Calculated properties

We ran r²SCANh on Sr16Rh8Ta7AsO48 (I4/m) and found that its theoretical energy gap is 1.93 eV.